Calculated properties

According to r²SCAN+SOC, ZrGa$_2$ (P6/mmm, #191) (+4.5% shear strain between [0001] and [11-20]) has an electronic density of states near the Fermi level (within about 0.2 eV) of 0.171 states/eV per atom, an elastic strain energy of 9.426 meV/atom and a σ$_{shear}$ of 3.782 GPa.
According to r2SCAN, BaCaAg$_4$Sn$_4$ (Cmmm, #65) has an enthalpy of formation of -0.36 eV/atom.
According to optB88-vdW, CsNaPH (P3m1, #156) (at 1 GPa) has an average volume per atom of 25.6 A^3/atom.
At the PBEsol level, CuHg$_2$GaSe$_4$ (I-4, #82) (+0.75% shear strain between [110] and [001]) shows a lowest Γ-point phonon frequency excluding acoustic modes (imaginary reported as negative) of 29.65 cm-1.
At the SCAN level, Ta2NbRu (P4/mmm) (-0.75% biaxial strain in the (100) plane) shows an electronic density of states near the Fermi level (within about 0.2 eV) of 0.473 states/eV per atom, a mean Fermi speed of 5.933 10⁵ m/s, an elastic strain energy of 2.171 meV/atom and a direction-averaged in-plane stress σ$_{ip}$ (positive for tension) of -2.608 GPa.
At the MACE-MPA-0 (machine-learned potential) level, Sr2CaAl (P4mm) shows an enthalpy of formation of -0.07 eV/atom.
At the r2SCAN level, CdGeN$_2$ (I-42d, #122) (remark: without LO-TO splitting) shows an ω$_{max}$(Γ) of 785 cm-1.
At the MACE-MPA-0 (machine-learned potential) level, CaIr2O6 (P-31m) shows a bulk elastic modulus of 90 GPa.
At the PET-MAD-S 1.6 (machine-learned potential) level, Ta$_3$NbPd$_8$ (C2/m, #12) shows an enthalpy of formation of -0.45 eV/atom.
According to B3LYP, Ba$_2$SrCl$_6$ (P-62m, #189) (+3% shear strain between [1-100] and [0001]) has a calculated band gap of 6.07 eV.
According to LDA, SnSiO$_4$ (I-4, #82) (-1.2% uniaxial strain along [100]) has an average volume per atom of 15.8 A^3/atom.
At the r2SCAN level, NiAl (P3m1) shows a cell parameter a of 2.714 angstrom, a unit cell dimension c of 11.71 angstrom, a mass density of 5.712 g/cm^3 and an average nearest-neighbor distance of 2.422 angstrom. In the lab, NiAl (B2, Pm-3m) shows a density of 5.9 g/cm³.
According to HSEsol, Nb4ZnGaC2 (P-6m2) has an average volume per atom of 14.1 A^3/atom.
At the PBEsol level, Sr$_2$IrZn (Amm2, #38) shows a Hill-averaged Poisson ratio of 0.275, a polycrystalline longitudinal elastic wave velocity v$_l$ of 3.199 km/s, a speed of sound (shear waves, polycrystal) of 1.782 km/s and a Debye temperature Θ$_D$ from the average sound velocity of 197.4 K.
According to HSE06, Ba$_3$InO (Pm-3m, #221) has a lowest Γ-point phonon frequency excluding acoustic modes (imaginary reported as negative) of 45.50 cm-1.
According to LDA, Cs$_2$KRbAg$_2$Sb$_2$ (Pm, #6) has an average volume per atom of 34.9 A^3/atom.
According to r2SCAN, Ca$_3$IrC$_4$ (C2/m, #12) has an average Ir-site bond length (2 nearest neighbors) of 1.960 angstrom.
At the PET-OMat-S (machine-learned potential) level, Ca$_2$CoPtN (P4/mmm, #123) shows an enthalpy of formation of -0.71 eV/atom.
According to MACE-MPA-0+D3(BJ) (machine-learned potential), YSc$_2$AlN$_4$ (R3m, #160) has a polycrystalline shear modulus in the Voigt-Reuss-Hill approximation of 141.1 GPa, an isotropic Young's modulus in the Voigt–Reuss–Hill (VRH) scheme of 344.0 GPa, an elastic stiffness c11 of 391.9 GPa, an elastic stiffness c12 of 122.3 GPa, an elastic stiffness c13 of 92.55 GPa and an elastic stiffness c33 of 440.1 GPa.
According to CHGNet 0.3.0+D3(BJ) (machine-learned potential), In$_3$Ga$_3$Sb$_2$P$_4$ (Cm, #8) (-0.8% biaxial strain in the (001) plane) has an average volume per atom of 24.6 A^3/atom.
According to HSE06, Sc$_3$Se$_2$S (Immm, #71) (+2% uniaxial strain along [001], other dimensions held) has a calculated band gap of 0.00 eV.
At the OFR2 level, TaSi (Pnma, #62) (-1% uniaxial strain along [001]) shows an average volume per atom of 15.0 A^3/atom.
According to PET-OMAD-S (machine-learned potential), B$_2$NP (P-4m2, #115) has an average volume per atom of 8.7 A^3/atom.
According to HSE06, TiNbSnC (P-3m1) (on the lattice of TiNbGaC) has an electronic density of states near the Fermi level (within about 0.2 eV) of 0.317 states/eV per atom.